According to transition-state theory on r²SCAN+rVV10, the reaction AlH3(NMe3) → AlH2(NMe3)* + H* (AlH3(NMe3) = trihydrido(trimethylamine)aluminium) at a full inhibitor layer of butanethiol (bound by BuSH → C4H9S* + ½ H2; 5.7 per nm²), less one molecule per cell, on clean Ru(0001) (cell footprint 1.57 nm², gas pressure set to 10 Pa) (remark: not checked against measurements; from a constrained structure, not a true saddle; other bonds change too; the top may be a constrained point on the way into the layer; with estimated vibrations) has a log10(A / s⁻¹) for the reaction from the adsorbed state at 250 °C of 12.1 and a log k (base 10, k in s⁻¹) for the surface reaction from the adsorbed state at 250 °C of 6.9.
According to transition-state theory on r²SCAN+rVV10, the reaction Ru(cymene)(chd) → Ru(cymene)* + chd* (Ru(cymene)(chd) = (1,3-cyclohexadiene)(p-cymene)ruthenium) at a full inhibitor layer of aniline (bound by aniline → C6H6N* + ½ H2; 4.5 per nm²), less one molecule per cell, on bare TiN(100) (1.78 nm² cell, gas at 10 Pa) (remark: not checked against measurements; a structure isn't fully relaxed; from a constrained structure, not a true saddle; its electronic state is in doubt; the inhibitors move aside, over an unknown barrier; with estimated vibrations) has a log10(A / s⁻¹) for the reaction from the adsorbed state at 250 °C of 12.6 and a log k (base 10, k in s⁻¹) for the surface reaction from the adsorbed state at 250 °C of -41.3.
At the transition-state theory on r²SCAN+rVV10 level, the reaction O-H* + HfCl4 → O-HfCl3* + HCl at a full inhibitor layer of pivalic acid (bound by tBuCOOH + OH* → C5H9O2* + H2O; 3.3 per nm²), less one molecule per cell, on amorphous HfO2 with 6.7 OH per nm² (1.19 nm² cell, gas at 10 Pa) (remark: not checked against measurements; from a constrained structure, not a true saddle; one patch of a glass that a learned potential made; with estimated vibrations) shows a log10(A / s⁻¹) for the reaction from the adsorbed state at 250 °C of 13.1.
At the transition-state theory on r²SCAN+rVV10 level, the reaction HfCp(NMe2)3 → Hf(C5H5)(NMe2)2* + NMe2* (HfCp(NMe2)3 = (cyclopentadienyl)tris(dimethylamido)hafnium) at a full inhibitor layer of butyltrihydroxysilane (bound by Si(nBu)(OH)3 → SiC4H11O3* + ½ H2; 5.4 per nm²) on clean W(110) (cell footprint 1.48 nm², gas pressure set to 10 Pa) (remark: not checked against measurements; a surface atom is drawn up, over an unknown barrier; from a constrained structure, not a true saddle; with estimated vibrations) shows a log10(A / s⁻¹) for the reaction from the adsorbed state at 250 °C of 8.2 and a log k (base 10, k in s⁻¹) for the surface reaction from the adsorbed state at 250 °C of -99.6.
According to transition-state theory on r²SCAN+rVV10, the reaction [C4H9S]* + MoO2Cl2 → Cl* + [C4H9S]MoO2Cl at a full inhibitor layer of butanethiol (bound by BuSH → C4H9S* + ½ H2; 5.6 per nm²) on bare Cu(110) (1.08 nm² cell, gas at 10 Pa) (remark: not checked against measurements; a lower path may exist; from a constrained structure, not a true saddle; the top may be a constrained point on the way into the layer; with estimated vibrations) has a log10(A / s⁻¹) for the reaction from the adsorbed state at 400 °C of 12.8 and a log k (base 10, k in s⁻¹) for the surface reaction from the adsorbed state at 400 °C of -2.5.